Computed values

crystal; system; method; remark; ΔE_ads, reactive, from the gas phase (exothermic < 0) [eV]
SiF4 adsorbed on bare TiN(111), ending in Ti; coverage 1.08 per nm², reacted: split into SiF3 (on Ti) and F (on Ti), 1 Si-F bond opened; vdW-DF2; "the same calculation in r2SCAN+rVV10 missed its lab check; other products may be lower"; -2.96